Calculated properties

crystal	symmetry	method	remark	mixing energy relative to Ge3Si3N8 and Ge3Sn3N8 in the P-6 structure [meV/atom]
Ge3SnSi2N8	Pm	hybrid DFT (HSE06)	doubtful: it includes the strain energy of another functional's geometry	58.29